DFT results

HSE06 (partly with r2SCAN force constants) + T-matrix and Boltzmann transport predicts that Co on Al's site in zinc-blende AlAs in F-43m (charge -1, 3 unpaired electrons, no free-carrier scattering, 1e20 defects/cm³, 300 K, relaxation-time approximation) (remark: the same calculation in r2SCAN missed its lab check on dopants that give free carriers; the defect's scattering is probably a little low; leaves out scattering by the defect's spin or reorientation) has a ν at 50% cumulative κL of 2.0 THz and a phonon mean free path ℓ at which the normalised accumulated κ is 50% of 290 nm.
GGA-PBEsol predicts that perovskite SrTiO3 with 4 Sr replaced by Ca in a supercell of 8 formula units (one quasi-random cell, (001) film at -1% biaxial strain, space group Pm, pseudocubic axes a ≤ b, single domain at 0 K and fixed strain) (remark: the same calculation in r2SCAN+rVV10 missed its lab check; the perovskite cell's tilts and polarity may come from its cation order; for one orientation of the dopants; the cell is polar, so this may be a frozen ferroelectric's response; omits the quantum motion that keeps real SrTiO3 non-polar) has a mean static dielectric constant ε0 of 156, a static k value in the film thickness direction of 59.1, a static κ along the a axis of 184, a static relative permittivity along the b axis of 224 and a c-axis static dielectric constant of 59.1.
HSE06-D3//r2SCAN+rVV10 predicts that TiCl4 adsorbed on chlorinated monoclinic HfO2(-111), with 2.3 terminal Cl and 6.9 bridging Cl per nm² (coverage 0.76 per nm², intact) (remark: not checked against measurements) has an adsorption energy E_ads (negative = exothermic) of -0.58 eV.
r2SCAN with semicore states predicts that an O atom (bonded to 2 In and 1 Ga at 1.80 to 2.10 Å) in amorphous InGaZnO4 (melt-quench model no. 5, without defects) (remark: such values missed their lab check; a learned potential made the glass) has a ¹⁷O C_Q of 5.18 MHz.
GGA-PBEsol gives the band of the twist of CH2 bonded to C and Si (mixed with the rock of CH3 bonded to C; the lower in wavenumber of 2 such; one mode per cell) at the reacting site after the step Si-H* + Si(nPr)Cl3 → Si-Si(nPr)Cl2* + HCl on 2×1-reconstructed (100) face of silicon with one hydrogen atom chemisorbed on every dimer atom (cell area 1.2 nm²) (remark: not checked against measurements; the product may have lower forms) an IR intensity per cell with the field normal to the surface of 5.0 km/mol.
r2SCAN+rVV10 gives the 180° (100) domain wall of tetragonal KNbO3 (in-plane strain η1 = η2 = -2% (Voigt), polar axis along 3) (remark: not checked against measurements; the path didn't fully converge) a domain-wall sideways-motion barrier per unit area (entire wall advancing one step) of 170.0 mJ/m² and a threshold field for barrier-free displacement of the whole domain wall at 0 K of 8.5 MV/cm.
HISS predicts that a Si dangling bond (backed by three Si, a centre of the Pb family) near the interface of SiO2/Si(111) interface (Si side of interface 2, d = 0.9 Å) (remark: one site in one model; shallow levels aren't counted) has a stable defect charge at EF − EV = 0, with EV that of Si of 1 e and a most stable charge state for a Fermi level at the Si conduction-band edge of -1 e.
r2SCAN on HSE06 geometries gives a zirconium vacancy (V_Zr) in m-ZrO2 (charge -1, spin 1/2, about C1 symmetry, nucleus: Zr with 7 O at 1.92 to 2.75 Å, 2.75 Å from the atom with the most spin) (remark: the state is in doubt; the isotropic part lacks core polarization; in a test radical the isotropic part was over 25% off the all-electron value) a b(⁹¹Zr) (axial hf coupling, A∥ = a + 2b) of 0.14 MHz.
harmonic transition-state theory on RPBE//rev-vdW-DF2 gives the reaction (EtCp)* → cyclo[C(CHCH3)CHCHCHCH]* + H* on Ru/Si-terminated CsCl-type RuSi(110) a log10 k_fwd (s⁻¹) at 200 °C of 8.8, a log10 k_fwd (s⁻¹) at 300 °C of 9.6, a log10 k_fwd (s⁻¹) at 400 °C of 10.2 and a log10 of the reverse rate coefficient in s⁻¹ per surface site at 300 °C, for unit coverages of the reacting species of 9.9.
scalar-relativistic r2SCAN predicts that the sodium–gold neutral-atom pair in isolation (most stable electronic state found, plus sign indicates excess positive charge on the Au side) has a permanent dipole moment (PDM) at R = 2 Å of -5.71 D and a permanent dipole moment (PDM) at R = 2.2 Å of -6.22 D.
HSE06 on r2SCAN+rVV10 geometries gives a free-standing (001) slab of polar orthorhombic (Pca21) Hf0.5Zr0.5O2 with 4 cation layers (H2O coverage of 2 per 26 Å² on each side, polar axis along [001], Hf and Zr on alternating planes, faces identified by the as-cut polarization) (remark: not checked against measurements; the film left that phase as it relaxed, and what it became depends on the search; sensitive to the arrangement of H; the k-mesh can miss a band edge) an ionization potential of the positively poled surface of 5.77 eV, an IP (P⁻ surface) of 5.76 eV, a χ (P⁺ surface) of 0.68 eV, an electron affinity of the negative polar surface of 0.67 eV and a computed band-gap energy (counting any surface states) of 5.09 eV.
r2SCAN+rVV10 predicts that a shorted capacitor of polar (Pca21) Hf0.5Zr0.5O2 (111) between Ru(0001) electrodes (6 cation planes thick, ordered alloy, hcp Ru strained to fit the film, abrupt single-domain model, polarization counted from cubic fluorite, with Y in place of all the outermost cations and 1/2 O removed for each outermost cation at its top interface, polarized away from the top interface, at the interface that the polarization points away from) (remark: not checked against measurements; the film reconstructed here) has a 2D density of O(film)···Ru(electrode) close contacts of 13.3 per nm², a d_min(O_film–Ru_electrode) of 2.12 Å, an average O(film)–Ru(electrode) bond length of 2.22 Å, a 2D density of Y(film)···Ru(electrode) close contacts of 35.3 per nm², a d_min(Y_film–Ru_electrode) of 3.02 Å and an average Y(film)–Ru(electrode) bond length of 3.52 Å.
ωB97M-V//ωB97X-D3(BJ) predicts that the dissociative (e,2e) ionization of gas-phase W(CO)5(N2) to N2⁺ and neutral W(CO)5 (remark: not checked against measurements) has a reaction threshold energy from thermochemistry at 0 K of 16.91 eV.
RPA@PBEsol//r2SCAN+rVV10 gives HF adsorbed on hydroxylated anatase TiO2(001), with 4.7 terminal OH per nm² (coverage 0.78 per nm², intact) (remark: not checked against measurements; the real surface's reconstruction is left out; at best metastable, as a reacted form is lower in r2SCAN+rVV10) an adsorption energy E_ads (negative = exothermic) of -0.51 eV.
B2GP-PLYP-D3(BJ)//ωB97X-D3(BJ) predicts that the electron-induced dipolar dissociation of gaseous SiClI2 into I⁻ and SiClI⁺ (remark: not checked against measurements) has a reaction threshold energy from thermochemistry at 0 K of 7.62 eV.
PBEsol + transition-state theory with r2SCAN vibrations gives a surface Al vacancy on Al-terminated Al4Ca(112) (I4/mmm phase) (ideal bulk truncation, energetically most favorable termination) (remark: the same calculation in r2SCAN missed its lab check on pure metals' adatoms) a log10 of the surface-defect hopping diffusivity in cm²/s at 300 °C, parallel to [-110] of -6.9, a log10(δD_s / cm³ s⁻¹) at 100 °C along [-110], stoichiometric crystal of -28.0, a log10(δD_s / cm³ s⁻¹) at 300 °C along [-110], stoichiometric crystal of -20.8 and a log10(δD_s / cm³ s⁻¹) at 400 °C along [-110], stoichiometric crystal of -18.8.
PBE0-D3(BJ)//ωB97X-D3(BJ) gives the gas-phase dissociative ionization e⁻ + YH(OEt)2 → YH(OEt)⁺ + OEt + 2 e⁻ (remark: not checked against measurements; a structure keeps a stray imaginary mode) a reaction threshold energy from thermochemistry at 0 K of 10.34 eV.
PBEsol on r2SCAN+rVV10 geometries gives a shorted capacitor of wurtzite Al0.67Sc0.33N (0001) between Pt(111) electrodes (8 cation planes thick, ordered alloy with zigzag chains of the rarer cation, fcc Pt strained to fit the film, abrupt single-domain model, with 2/3 N added for each outermost cation at its top interface, polarized away from the top interface) (remark: not checked against measurements; an electrode reconstructed) a through-thickness electric field in the film (positive along P, negative against it) of -1.0 MV/cm.
B3LYP-D4/C-PCM gives the first transition state in the aqueous cleavage of the Si-O bond of Si(CH3)(OH)2-OSiH3 (a cluster model of a low-k organosilicate) by HF2⁻ (3 further explicit waters, etchant at 1 mol/L, associative path; at this point: Si-F forms and H transfer) a Si–O(leaving group) distance of 1.705 Å, an imaginary frequency magnitude of 145 cm⁻¹, a forming Si–F bond distance of 2.148 Å and an angle between the incoming and leaving groups at the reaction center of 174 deg.
HSE06 predicts that Pca2₁ Hf0.5Zr0.5O2 with 6.25% Sb on cation sites, compensated by vacancies on 1.56% of O sites (fully relaxed Hf15Zr15Sb2O63 supercell, one special quasi-random structure) (remark: not checked against measurements) has an isotropic aggregate bulk modulus, (KV + KR)/2 of 196 GPa and a Hill shear modulus, GH of 104 GPa.
RPBE ΔSCF on r2SCAN+rVV10 geometries predicts that a C atom (bonded to 3 H and N; one of 8 alike) of intact adsorbed Hf(NMe2)4 on Ir(111)-(2×2) with 0.25 ML of O in fcc sites (surface coverage 0.98 nm⁻²) (remark: its lab check passed, but had no case like this) has a C 1s core-level binding energy relative to EF (calibrated against one experimental peak) of 284.45 eV.
r2SCAN + SOC + Boltzmann transport with a constant mean free path predicts that orthorhombic Ni3La2 in Cmce (r²SCAN meta-GGA geometry, axes labelled b, c, a from longest to shortest) (remark: the same calculation in r2SCAN missed its lab check; the mean Hall coefficient's sign depends on the scattering that is assumed) has an initial slope dρ_H/dB of the ordinary Hall resistivity for B ∥ a at 295 K (negative if electron-like) of -0.448 ×10⁻¹⁰ m³/C, an ordinary Hall coefficient R0 at 295 K in a weak field parallel to b (negative for electron-like carriers) of 1.72 ×10⁻¹⁰ m³/C, an ordinary part of the weak-field Hall coefficient at 295 K for H//c (RH < 0 if electron-like) of -3.23 ×10⁻¹⁰ m³/C and a direction-averaged initial slope dρ_H/dB of the ordinary Hall resistivity at 295 K (negative if electron-like) of -0.652 ×10⁻¹⁰ m³/C.
r2SCAN+rVV10 predicts that S-site Y in free-standing 2H-WS2 single layer has a favoured charge state q for EF in the middle of the gap of 0.00 e.
r²SCAN gives an O atom (bonded to 3 In at 2.05 to 2.18 Å) in amorphous indium-zinc oxide (5:1 In:Zn) (melt-quench model no. 2, without defects) (remark: such values missed their lab check; a learned potential made the glass) a ¹⁷O C_Q of 4.24 MHz and an electric field gradient asymmetry parameter of 0.06.
HSE06 predicts that a Si dangling bond (backed by two Si and one O) near the interface of HfO2/SiO2 on Si(001) (0.6 Å into the Si from interface 1, the upper (001) face of Si against SiO2, total charge 0, reaction: Si-H → bare Si + H on a nearby anion) (remark: one path at one site in one model; this method missed its lab check) has a barrier for the forward reaction of 3.28 eV.
transition-state theory on rev-vdW-DF2//r2SCAN+rVV10 predicts that H2O adsorbed on a full inhibitor layer of acetylacetone (enol) (bound by Hacac + OH* → C5H7O2* + H2O; 2.8 per nm²) on Cu2O(100) with bridging OH at an areal density of 5.6/nm², standing in for copper's native oxide (1.43 nm² supercell) (remark: r2SCAN+rVV10 missed its lab check on layers' densities and losses) has a log10 of the rate constant for non-dissociative desorption in s⁻¹ at 150 °C of 12.4.
ωB97M(2)//PBE0-D3(BJ) gives the gas-phase reaction GaH2(NEt2) → GaH3 + EtN=CHMe (remark: not checked against measurements) a 298 K reaction enthalpy of 127.2 kJ/mol.
r2SCAN ΔSCF on r2SCAN+rVV10 geometries gives an N atom (in C6H18N3Sn; bonded to 2 C and Sn) of the adsorbed product of the step O-H* + Sn(NMe2)4 → O-Sn(NMe2)3* + HNMe2 on SiO2(101) (α-cristobalite, single SiOH: 4.9 nm⁻²) (surface coverage 0.61 nm⁻²) (remark: its lab check passed, but had no case like this; the product may have lower forms) a N 1s binding energy (referenced to the vacuum level of the adsorbate-free surface, calibrated to one measured line) of 404.20 eV.
r²SCAN gives H at an interstitial site in amorphous In-Ga oxide (In:Ga = 1:5 at. ratio) (in charge state -1, bonded as H–O(Ga)2 with O–Ga distances 1.95, 2.18 Å, next O 2.26 Å from H) (remark: a learned potential made the glass; this method's wavenumbers just missed their lab check) an O-H stretching mode frequency (harmonic) of 3734 cm⁻¹, an O–H bond distance of 0.965 Å and a QB(H) of 0.58 e.
transition-state theory on rev-vdW-DF2//r2SCAN+rVV10 predicts that H2 adsorbed on surface product of MoOF4 + N-H* → N-MoOF3* + HF on a-Si3N4 with 4.3 NH2 and 4.3 NH sites per square nanometer (1.16 nm² supercell) (remark: not checked against measurements; one patch of a glass that a learned potential made; the slab has a lower form) has a log10 of the rate constant for non-dissociative desorption in s⁻¹ at 350 °C of 13.0 and a log10 of the rate constant for non-dissociative desorption in s⁻¹ at 450 °C of 13.0.
transition-state theory on r2SCAN-D4//PBE0-D3(BJ) gives the gas-phase reaction Ti(C5Me5)(OMe)3 + H2 → TiH(OMe)3 + C5Me5H (remark: not checked against measurements) a log10 of the pseudo-first-order rate coefficient (s⁻¹) at 200 °C under 100 Pa of the co-reactant of -19.8, a log10 of the pseudo-first-order rate coefficient (s⁻¹) at 300 °C under 100 Pa of the co-reactant of -15.8 and a log10 of the pseudo-first-order rate coefficient (s⁻¹) at 400 °C under 100 Pa of the co-reactant of -13.0.
harmonic transition-state theory on RPBE//rev-vdW-DF2 gives the elementary step CH2CHCHCH* → CHCHCHCH* + H* on Si-terminated MoSi2(10-11) (hexagonal phase) (remark: the barrier may be far too high, as the path may not begin at the reactant's lowest pose) a log10 k_fwd (s⁻¹) at 200 °C of 4.5, a log10 k_fwd (s⁻¹) at 300 °C of 5.9, a log10 k_fwd (s⁻¹) at 400 °C of 7.0 and a log10 of the reverse rate coefficient in s⁻¹ per surface site at 300 °C, for unit coverages of the reacting species of 5.0.